DFT results

At the hybrid DFT (HSE06) level, Rh4Bi3PS4 (R3, No. 146) shows a density ρ of 9.053 g/cc, a mean nearest-neighbor separation of 2.404 Å, a length of lattice vector a of 8.465 Å, a cell length c of 10.62 Å, an average distance from Bi to its 4 nearest neighbors of 2.620 Å and an average distance from P to its 4 nearest neighbors of 2.351 Å.